Simulation summary

formula & symmetry & system & functional & remark & calculated smallest direct gap [eV] & expt. \\
\hline
Ga4AlAsPSb3 & Cm, #8 & - & HSE06@PBE & - & 0.816 & - \\
lithium chloride (LiCl) & Fm-3m, #225 & P = 3 GPa & HSE06@PBE & - & 8.495 & LiCl (rock salt, Fm-3m) at ambient pressure: band gap 9.4 eV (mostly low-temperature values) \\
ZrSi2O6 & C222 & on the lattice of GeSi2O6 & DFT (LDA) & - & 4.449 & - \\
CdZn2STe2 & Cm, #8 & - & DFT-PBEsol & - & 0.679 & - \\
cesium rubidium tin fluoride (CsRbSnF6) & P3m1, #156 & - & GW (G0W0@PBE) & - & 9.322 & - \\
cesium rubidium fluoride (Cs3RbF4) & Cmmm, #65 & uniaxial [100] strain of -1.5% & PBE0@PBE & - & 8.035 & - \\
SiGe3O8 & C2, #5 & -2.4% (010) biaxial strain & HSE06@PBE & - & 5.502 & - \\
wurtzite AlP & - & uniaxial [1-100] strain of -1% & PBE0 & - & 3.980 & unstrained AlP (zincblende, F-43m): smallest direct gap 3.62 eV (300 K, excitonic gap, photoluminescence) \\
lead tin titanium oxide (Pb2SnTiO6) & Pmm2, #25 & -1.6% (001) biaxial strain & DFT (LDA) & - & 1.855 & - \\
Al2NP & P-6m2 & - & rVV10 & - & 0.914 & - \\
ST12 C & - & - & DFT-PBE & - & 5.481 & C (diamond, Fd-3m): smallest direct gap 7.2 eV (298 K) \\
barium titanium oxide (Ba3TiO5) & I4/mcm, #140 & +1% (110) biaxial strain & DFT-PBE & - & 2.724 & - \\
cadmium hafnium lead oxide (Cd2HfPbO6) & I4/m, #87 & in the Cd2HfSnO6 lattice & DFT-PBE & - & 1.058 & - \\
YSc2In2N5 & R3m & +1.5% uniaxial strain along [11-20] & DFT-r2SCAN & - & 2.156 & - \\
InGaSe2 & I222 & -1% biaxial strain in the (001) plane & DFT-PBE & doubtful: the gap is so narrow that the bands may be crossed or inverted & 0.058 & - \\
Pb2TeS & Cm, #8 & - & B3LYP & - & 1.732 & - \\